At the r²SCAN+rVV10 level, tricarbonyl(2,3-dimethylbutadiene)ruthenium adsorbed on a full inhibitor layer of (dimethylamino)trimethylsilane (bound by SiMe3(NMe2) + H* → SiC3H9* + C2H7N; 0.7 per nm²) on SiOCH model surface of methylated a-SiO$_{2}$ (2.8 Si-CH$_{3}$/nm², 1.4 OH/nm²) (slab cell with a surface area of 1.45 nm²) (remark: not checked against measurements; one patch of a glass that a learned potential made; the slab may have a lower form) shows a non-dissociative adsorption energy (negative if bound) of -0.60 eV.

At the r²SCAN+rVV10 level, bis(ethylcyclopentadienyl)ruthenium adsorbed on a full inhibitor layer of bis(dimethylamino)dimethylsilane (bound by SiMe2(NMe2)2 → SiC4H12N* + C2H6N*; 1.1 per nm²), less one molecule per cell, on bare TiN(100) surface (slab cell with a surface area of 1.78 nm²) (remark: not checked against measurements) shows a non-dissociative adsorption energy (negative if bound) of -1.13 eV.

At the optB88-vdW//r²SCAN+rVV10 level, tetrakis(ethylmethylamido)hafnium adsorbed on a full inhibitor layer of acetylacetone (enol) (bound by Hacac + NH2* → C5H7O2* + NH3; 3.4 per nm²) on amorphous Si$_{3}$N$_{4}$ surface with 4.3 NH$_{2}$ nm⁻² and 4.3 NH nm⁻² (slab cell with a surface area of 1.16 nm²) (remark: not checked against measurements; one patch of a glass that a learned potential made; the slab has a lower form) shows a non-dissociative adsorption energy (negative if bound) of -1.11 eV.

According to r²SCAN+rVV10, HfCl4 adsorbed on a full inhibitor layer of benzotriazole (bound by benzotriazole → C6H5N3*; 2.0 per nm²) on W(110) (clean surface) (slab cell with a surface area of 1.48 nm²) (remark: not checked against measurements) has a non-dissociative adsorption energy (negative if bound) of -1.43 eV.

According to r²SCAN+rVV10, bis(2,4-dimethylpentadienyl)ruthenium adsorbed on a full inhibitor layer of acetylacetone (enol) (bound by Hacac → C5H7O2* + ½ H2; 2.5 per nm²), less one molecule per cell, on bare Ru(0001) (1.57 nm² cell) (remark: not checked against measurements) has a non-dissociative adsorption energy (negative if bound) of -1.09 eV.

According to rev-vdW-DF2//r²SCAN+rVV10, (cyclopentadienyl)tris(dimethylamido)hafnium adsorbed on a full inhibitor layer of butyltrihydroxysilane (bound by Si(nBu)(OH)3 + OH* → SiC4H11O3* + H2O; 4.2 per nm²), less one molecule per cell, on amorphous HfO2 with 6.7 OH per nm² (1.19 nm² cell) (remark: not checked against measurements; includes a rearrangement of the surface; one patch of a glass that a learned potential made; the reference layer relaxed to a lower form) has a non-dissociative adsorption energy (negative if bound) of -0.78 eV.

According to r²SCAN+rVV10, isopropoxodimethylaluminium adsorbed on native copper oxide modeled as Cu$_{2}$O(100) with 5.6 bridging OH nm⁻² (slab cell with a surface area of 1.43 nm²) (remark: not checked against measurements; includes a rearrangement of the surface) has a non-dissociative adsorption energy (negative if bound) of -1.90 eV.

According to HSE06-D3(BJ)//r²SCAN+rVV10, (dimethylamino)trimethylsilane adsorbed on amorphous Al$_{2}$O$_{3}$ with 7.2 OH/nm² (slab cell with a surface area of 1.11 nm²) (remark: not checked against measurements; one patch of a glass that a learned potential made; the slab has a lower form) has a non-dissociative adsorption energy (negative if bound) of -1.15 eV.

At the rev-vdW-DF2//r²SCAN+rVV10 level, MoCl5 adsorbed on a full inhibitor layer of butanethiol (bound by BuSH → C4H9S* + ½ H2; 6.1 per nm²) on Cu(111) (clean surface) (slab cell with a surface area of 1.48 nm²) (remark: not checked against measurements; the adsorbed precursor is ionized, so this holds only at about one per cell) shows a non-dissociative adsorption energy (negative if bound) of -1.06 eV.